## SnSi5C6 (R3), -3% uniaxial strain along [0001], other dimensions held
r²SCAN results
harmonic average of the effective mass of holes over crystal directions: 0.711 m_e
E_strain: 16.82 meV/atom
tension-positive uniaxial stress: -16.27 GPa

## ZrMgLiNaSe4 (P2/m, monoclinic), uniaxial strain ∥ [100]: -0.5%
AK13 results
harmonic average of the effective mass of holes over crystal directions: 0.644 m_e

## S (Pnnm, orthorhombic)
r²SCAN+D3(BJ) results
harmonic average of the effective mass of holes over crystal directions: 1.134 m_e

## Zn4CdS2Se3 (Imm2, orthorhombic), (100) plane strained biaxially by -2%
GGA-PBEsol results
harmonic average of the effective mass of holes over crystal directions: 0.264 m_e
E_strain: 6.696 meV/atom
average in-plane stress (tensile positive): -2.438 GPa

## NaCs2NF6 (Fm-3m, cubic), 9 GPa
GGA-PBEsol results
remark: doubtful
harmonic average of the effective mass of holes over crystal directions: 6.179 m_e

## In2Al4As5Bi (P3m1, trigonal)
r²SCAN results
remark: doubtful: the gap is so narrow that the bands may be inverted
harmonic average of the effective mass of holes over crystal directions: 0.160 m_e

## BaPbAl4Se4Te4 (C222)
r²SCAN results
harmonic average of the effective mass of holes over crystal directions: 0.523 m_e
median energy of optical excitations: 5.014 eV

## Bi2Au3La3AsH3 (R3, rhombohedral)
TASK results
harmonic average of the effective mass of holes over crystal directions: 0.190 m_e

## Al4B3As7 (R3m, rhombohedral), in the Ga4B3As7 lattice
GGA-PBEsol results
harmonic average of the effective mass of holes over crystal directions: 0.207 m_e

## TeO2 (C2/c, monoclinic)
mBEEF results
harmonic average of the effective mass of holes over crystal directions: 1.133 m_e

## Fr3CuAg2P2 (C2/m)
r²SCAN results
harmonic average of the effective mass of holes over crystal directions: 0.887 m_e

## Au2KP (I-42d, tetragonal), (001) plane strained biaxially by -1.5%
TPSS results
harmonic average of the effective mass of holes over crystal directions: 0.183 m_e

## chalcopyrite InAgS2, uniaxial strain ∥ [110]: -1.5%
r²SCAN results
harmonic average of the effective mass of holes over crystal directions: 0.359 m_e
E_strain: 0.809 meV/atom
tension-positive uniaxial stress: -0.653 GPa

## AgLiB2S4 (I-4, tetragonal)
r²SCAN results
harmonic average of the effective mass of holes over crystal directions: 1.073 m_e

## C2H6Hg2O6S2 (C2/c), at 6 GPa
r²SCAN+D3(BJ) results
harmonic average of the effective mass of holes over crystal directions: 1.647 m_e

## Sn2VO6 (P42/mnm, tetragonal)
r²SCAN results
remark: not the ground state; doubtful
harmonic average of the effective mass of holes over crystal directions: 3.484 m_e

## SnS2 (Fd-3m, cubic), 3 GPa
PBEsol+D3(BJ) results
harmonic average of the effective mass of holes over crystal directions: 0.637 m_e

## double perovskite WNiSr2O6 (I4/m, tetragonal), uniaxial strain ∥ [001]: +1%
r²SCAN results
remark: doubtful
harmonic average of the effective mass of holes over crystal directions: 0.764 m_e

## C4H16Cl6N2Pt (Immm), at 4 GPa
rVV10 results
remark: doubtful
harmonic average of the effective mass of holes over crystal directions: 3.699 m_e

## LuTaO4 (Cmc21), +3% uniaxial strain along [001]
TASK results
harmonic average of the effective mass of holes over crystal directions: 1.971 m_e

## C34H16 (P21/c, monoclinic), (001) in-plane biaxial strain of -2.25%, no out-of-plane cell relaxation
PBEsol+D3(BJ) results
harmonic average of the effective mass of holes over crystal directions: 2.688 m_e

## monoclinic NbAlO4, uniaxial strain ∥ [010]: +0.8%
GGA-PBEsol results
remark: doubtful
harmonic average of the effective mass of holes over crystal directions: 2.872 m_e

## Lu2Pt2O7 (Fd-3m), -3.6% biaxial strain in the (111) plane
mBJ results
harmonic average of the effective mass of holes over crystal directions: 1.828 m_e

## Au2TeBr6 (R-3)
r²SCAN+D3(BJ) results
remark: doubtful
harmonic average of the effective mass of holes over crystal directions: 1.361 m_e

## C30H18 (P21/c), at 2 GPa
LDA results
harmonic average of the effective mass of holes over crystal directions: 1.064 m_e

## CsCl-type BaO (Pm-3m, cubic)
LDA results
harmonic average of the effective mass of holes over crystal directions: 0.827 m_e

## IrTeBr (P3m1, trigonal)
rev-vdW-DF2 results
harmonic average of the effective mass of holes over crystal directions: 0.767 m_e
G_VRH: 18.72 GPa
E_VRH: 47.64 GPa
single-crystal elastic constant C11: 111.5 GPa
single-crystal elastic constant C12: 37.93 GPa

## C10H4N2S2 (P-1, triclinic), (010) plane strained biaxially by +1%
rVV10 results
harmonic average of the effective mass of holes over crystal directions: 1.764 m_e
E_strain: 0.152 meV/atom
average in-plane stress (tensile positive): 0.196 GPa

## C2N4O4Se3 (C2/c, monoclinic), in the C2N4O4S3 lattice
r²SCAN+D3(BJ) results
harmonic average of the effective mass of holes over crystal directions: 2.787 m_e

## Cd5SeTe4 (I-4)
r²SCAN results
harmonic average of the effective mass of holes over crystal directions: 0.211 m_e

## C2H6Zn (P21/c, monoclinic), 0.5 GPa
rVV10 results
remark: doubtful
harmonic average of the effective mass of holes over crystal directions: 1.879 m_e

## hexachlorobenzene (C6Cl6), (100) plane strained biaxially by +0.5%
r²SCAN+D3(BJ) results
harmonic average of the effective mass of holes over crystal directions: 3.128 m_e
E_strain: 0.036 meV/atom
average in-plane stress (tensile positive): 0.067 GPa